First-principles data

According to PBEsol+DMFT, NaVF4 [P2_1/c] has a largest lasting moment of a d shell in the paramagnet of 1.964 μB and a largest instantaneous moment of a d shell of 2.083 μB.
At the PBEsol+DMFT level, the (010) facet of Ca2MnBiO6 [C2/m] (11.1-Å-thick slab) (remark: not the ground state) shows a largest lasting moment of a d shell in the paramagnet of 2.982 μB and a largest instantaneous moment of a d shell of 3.175 μB.
According to PBEsol+DMFT, ScZnCrO4 [Imma] has a largest lasting moment of a d shell in the paramagnet of 2.909 μB and a largest instantaneous moment of a d shell of 3.052 μB.
According to PBEsol+DMFT, VOF [P41212] has a largest lasting moment of a d shell in the paramagnet of 1.975 μB and a largest instantaneous moment of a d shell of 2.151 μB.
At the PBEsol+DMFT level, Sr3NbFe2O9 [P-3m1] shows a largest lasting moment of a d shell in the paramagnet of 4.199 μB and a largest instantaneous moment of a d shell of 4.298 μB.
At the PBEsol+DMFT level, a cadmium-on-iron substitution in MgFeC2O6 [R-3] (1 of 4 replaced) shows a largest lasting moment of a d shell in the paramagnet of 3.875 μB and a largest instantaneous moment of a d shell of 3.891 μB.
According to PBEsol+DMFT, NaAgV2O4F4 [P2/c] has a largest lasting moment of a d shell in the paramagnet of 0.066 μB and a largest instantaneous moment of a d shell of 1.439 μB.
According to PBEsol+DMFT, HfTiGe2Se8 [I-4] has a largest lasting moment of a d shell in the paramagnet of 0.006 μB, a largest instantaneous moment of a d shell of 1.517 μB and a mass enhancement of the quasiparticles of 1.022.
According to PBEsol+DMFT, Nb substituting for Hf (13-fold site) in Hf6CoZn2 [P-62m] (5.56% Nb) has a largest lasting moment of a d shell in the paramagnet of 0.202 μB and a largest instantaneous moment of a d shell of 1.812 μB.
At the PBEsol+DMFT level, the (11-20) facet of Mn2SnF6 [P-31m] (11.1-Å-thick slab) shows a largest lasting moment of a d shell in the paramagnet of 4.917 μB and a largest instantaneous moment of a d shell of 4.925 μB.
According to PBEsol+DMFT, CrZn4Ir4 [Cm] has a largest lasting moment of a d shell in the paramagnet of 1.976 μB, a largest instantaneous moment of a d shell of 2.740 μB and a mass enhancement of the quasiparticles of 2.281.
At the PBEsol+DMFT level, an yttrium-on-lanthanum substitution in Ba2LaRuO6 [R-3] (1 of 4 replaced) (remark: not the ground state) shows a largest lasting moment of a d shell in the paramagnet of 2.400 μB and a largest instantaneous moment of a d shell of 2.710 μB.
At the PBEsol+DMFT level, a cobalt-on-indium substitution in InSiTe3 [P-31m] (1 of 6 replaced) shows a largest lasting moment of a d shell in the paramagnet of 0.043 μB and a largest instantaneous moment of a d shell of 1.312 μB.
According to PBEsol+DMFT, the (100) surface of GdMnO3 [Pnma] (11.1 Å film) (remark: not the ground state) has a largest lasting moment of a d shell in the paramagnet of 3.859 μB and a largest instantaneous moment of a d shell of 3.953 μB.
According to PBEsol+DMFT, NbCr2Mn3Ru6 [C2/m] has a largest lasting moment of a d shell in the paramagnet of 3.263 μB and a largest instantaneous moment of a d shell of 3.507 μB.
At the PBEsol+DMFT level, KNaPdS2 [Cmc2_1] shows a largest lasting moment of a d shell in the paramagnet of 0.001 μB and a largest instantaneous moment of a d shell of 0.790 μB.
According to PBEsol+DMFT, a strontium-on-lanthanum substitution in LaVNiP2 [I-4m2] (1 of 5 replaced) has a largest lasting moment of a d shell in the paramagnet of 0.789 μB and a largest instantaneous moment of a d shell of 2.003 μB.
At the PBEsol+DMFT level, a neutral C interstitial in HfCr3Ge2 [P63/mmc] (36-atom cell) shows a largest lasting moment of a d shell in the paramagnet of 0.884 μB and a largest instantaneous moment of a d shell of 2.172 μB.
At the PBEsol+DMFT level, Co substituting for Cu (site 1 of 2) in kesterite Cu2ZnSnSe4 [I-4] (1 in 8) shows a largest lasting moment of a d shell in the paramagnet of 1.924 μB and a largest instantaneous moment of a d shell of 1.992 μB.
At the PBEsol+DMFT level, a niobium-on-iron substitution in CuAl2-type iron distannide (with 12.5% niobium) (remark: not the ground state) shows a largest lasting moment of a d shell in the paramagnet of 1.743 μB and a largest instantaneous moment of a d shell of 2.270 μB.
According to PBEsol+DMFT, Ni6AgS8 [R-3] has a largest lasting moment of a d shell in the paramagnet of 0.137 μB and a largest instantaneous moment of a d shell of 1.084 μB.
According to PBEsol+DMFT, neutral interstitial iodine in BaFeO6I [P312] (27 atoms/cell) (remark: not the ground state) has a largest lasting moment of a d shell in the paramagnet of 4.711 μB and a largest instantaneous moment of a d shell of 4.739 μB.
At the PBEsol+DMFT level, NbCoNiAl [F-43m] shows a largest lasting moment of a d shell in the paramagnet of 0.478 μB, a largest instantaneous moment of a d shell of 1.720 μB and a mass enhancement of the quasiparticles of 1.570.
According to PBEsol+DMFT, a palladium-on-aluminum substitution in Pt3Al [I4/mcm] (with 12.5% palladium) has a largest lasting moment of a d shell in the paramagnet of 0.072 μB and a largest instantaneous moment of a d shell of 0.762 μB.
According to PBEsol+DMFT, a gold-on-silver substitution in HfPd6Ag [P4/mmm] (1 of 4 replaced) has a largest lasting moment of a d shell in the paramagnet of 0.035 μB and a largest instantaneous moment of a d shell of 0.604 μB.
At the PBEsol+DMFT level, the (101) facet of BaMn2Ge2 [I4/mmm] (11.5-Å-thick slab) shows a largest lasting moment of a d shell in the paramagnet of 3.225 μB and a largest instantaneous moment of a d shell of 3.424 μB.
At the PBEsol+DMFT level, the (101) facet of ScVAu4 [P4/mmm] (12.8-Å-thick slab) shows a largest lasting moment of a d shell in the paramagnet of 3.160 μB and a largest instantaneous moment of a d shell of 3.369 μB.
According to PBEsol+DMFT, a cadmium-on-titanium substitution in Ti2Ag [I4/mmm] (with 5.56% cadmium) has a largest lasting moment of a d shell in the paramagnet of 0.171 μB and a largest instantaneous moment of a d shell of 1.702 μB.
According to PBEsol+DMFT, a cadmium-on-aluminum substitution (site 2 of 2) in NbNiAl2 [I-4m2] (with 25% cadmium) has a largest lasting moment of a d shell in the paramagnet of 0.166 μB and a largest instantaneous moment of a d shell of 1.774 μB.
According to PBEsol+DMFT, Nb3VN4 [P3m1] has a largest lasting moment of a d shell in the paramagnet of 0.487 μB and a largest instantaneous moment of a d shell of 1.823 μB.
According to PBEsol+DMFT, a manganese-on-iron substitution in Sc2Fe3Ir [R-3m] (1 of 12 replaced) has a largest lasting moment of a d shell in the paramagnet of 1.828 μB and a largest instantaneous moment of a d shell of 2.617 μB.
According to PBEsol+DMFT, the (110) facet of Ir8Pd [I4/mmm] (11.5-Å-thick slab) has a largest lasting moment of a d shell in the paramagnet of 0.044 μB, a largest instantaneous moment of a d shell of 0.852 μB and a mass enhancement of the quasiparticles of 1.006.